First-principles data

Compound, Case, Theory, Remark, Result
SiMe4 adsorbed on α-quartz SiO2(0001) with 9.7 geminal silanols per nm², "undissociated, 0.70 molecules/nm²", RPBE-D3//r2SCAN+rVV10, the same calculation in r2SCAN+rVV10 missed its lab check, adsorption energy E_ads (negative = exothermic) -0.32 eV
CH3CH2CHCH2 on Ru(0001), -, r2SCAN+rVV10//rev-vdW-DF2, the same calculation in rev-vdW-DF2 missed its lab check, E_ads (negative if bound) -1.92 eV; formation energy ΔEf with respect to gaseous CH4 and H2 1.97 eV
MoH2Cp2 adsorbed on Mo(321), -, RPBE//rev-vdW-DF2, the same calculation in rev-vdW-DF2 missed its lab check, "E_ads (negative if bound) -2.20 eV; formation energy, ΔE_form, using solid Mo, CH4 gas and H2 gas as references 10.92 eV"
HCOOH on the 0.25 ML fcc-O (2×2) precovered Ir(111) surface, "undissociated, 0.98 molecules/nm²", vdW-DF2, not checked against measurements, adsorption energy E_ads (negative = exothermic) -0.67 eV
"AlMe2Cl adsorbed on hydroxylated monoclinic ZrO2(001), with 7.5 bridging OH per nm²", "coverage 0.93 per nm², intact", HSE06-D3//r2SCAN+rVV10, "not checked against measurements; counts from the monomer, though the vapour can be largely dimers", adsorption energy E_ads (negative = exothermic) -2.36 eV
SF6 adsorbed on amorphous Al2O3 with 7.2 F per nm², "undissociated, 0.90 molecules/nm²", ωB97M-V//r2SCAN+rVV10, "not checked against measurements; one small patch, and a learned potential made the glass; the surface is metastable, as it has a lower form", adsorption energy E_ads (negative = exothermic) -0.43 eV
dimethylaluminum chloride on Si(100)(2×1) with one Br on every dimer atom, "undissociated, 0.85 molecules/nm²", HSE06-D3//r2SCAN+rVV10, "not checked against measurements; counts from the monomer, though the vapour can be largely dimers; at best metastable, as a reacted form is lower in r2SCAN+rVV10", adsorption energy E_ads (negative = exothermic) -0.52 eV
Co(tmeda)Cl2 adsorbed on Co/Si-terminated CoSi(100) precovered with 14.1 Si per nm², "1.56 nm² cell, tmeda: tetramethylethylenediamine", RPBE//rev-vdW-DF2, the same calculation in rev-vdW-DF2 missed its lab check on clean surfaces; the surface itself rearranges; an adsorbed state may be short-lived, E_ads (negative if bound) -0.05 eV
"ZrCp(NMe2)3 adsorbed on fluorinated monoclinic HfO2(001), with 7.6 bridging F per nm²", "undissociated, 0.95 molecules/nm²", HSE06-D3//r2SCAN+rVV10, "not checked against measurements; one of several forms of this termination; the surface is metastable, as it has a lower form", adsorption energy E_ads (negative = exothermic) -2.54 eV
"Cr(CO)6 on unpassivated, bare Cu(111)", "undissociated, 1.14 molecules/nm²", rev-vdW-DF2, "the same calculation in r2SCAN+rVV10 missed its lab check; at best metastable, as a reacted form is lower in r2SCAN+rVV10", adsorption energy E_ads (negative = exothermic) -0.30 eV
"Ta(NMe2)5 adsorbed on AlN(0001), with NH2 on three in four of the top Al atoms and NH3 on the rest", "coverage 1.00 per nm², intact", rev-vdW-DF2//r2SCAN+rVV10, not checked against measurements; the slab has an unscreened polarization field, adsorption energy E_ads (negative = exothermic) -0.72 eV
HCN adsorbed on the Al-terminated θ-CuAl2(001) surface, -, rev-vdW-DF2, this method missed its lab check; the surface itself rearranges, "E_ads (negative if bound) -1.70 eV; ΔE_form with CH4, NH3 and H2 gases as the energy reference 1.51 eV"
CO2 adsorbed on Rh(111) precovered with 9.9 CO per nm², 1.01 nm² cell, RPBE//rev-vdW-DF2, the same calculation in rev-vdW-DF2 missed its lab check on clean surfaces, "E_ads (negative if bound) 0.43 eV; E_ads − E_ads(clean surface), positive if weaker 0.32 eV"